Gallium incorporated on the hafnium sublattice neighboring lanthanum incorporated on the zirconium sublattice in HfZrO4 in Pc (polar orthorhombic phase, Hf and Zr in alternate (001) planes, charge -1, spin 1/2, about C1 symmetry, nucleus: Zr with 7 O at 2.05 to 2.30 Å, 2.15 Å from the atom with the most spin) was studied in PBEsol on HSE06 geometries (remark: this charge is never the stable one; the isotropic part lacks core polarization), where its axial hyperfine parameter b of ⁹¹Zr (defined by A∥ = a + 2b) equals -0.40 MHz.
Within DD-PBE0 on HSE06 geometries, Nb on Zr's site next to a vacancy of O in monoclinic ZrO2 in P21/c (charge -1, spin 1, on the O site with 4 Zr at a mean 2.21 Å, about C1 symmetry, nucleus: Zr with 6 O at 2.01 to 2.32 Å, 3.3 Å from the atom with the most spin) (remark: hardly checked against measurements for such a metal; the isotropic part lacks core polarization) is found to have an axial hyperfine parameter b of ⁹¹Zr (defined by A∥ = a + 2b) of 1.18 MHz.